Calculated properties

- orthorhombic TaNbO5 (Pmn21, #31): PBE (remark: doubtful: it includes the strain energy of another functional's geometry) ΔH_mix relative to Ta2O5 (Pmmn) and Nb2O5 (Pmmn) 2.224 meV per atom